Computed values

DFT (PBEsol) gives In$_{15}$GeN$_{12}$As$_4$ (Fmm2) a density of states within about 0.4 eV of the Fermi level of 0.093 states/eV per atom.